Nd4Ni3O8 (space group I4/mmm) / r2SCAN meta-GGA / Neel temperature without 4f moments: 311 K / mean field temperature without 4f moments: 761 K / Curie Weiss temperature without 4f moments: 147 K / magnon bandwidth: 530 meV / fastest magnon speed: 56 km/s / slowest magnon speed: 3.5 km/s
BaIrTeO6 (space group P312) / r2SCAN meta-GGA / Curie Weiss temperature: 14 K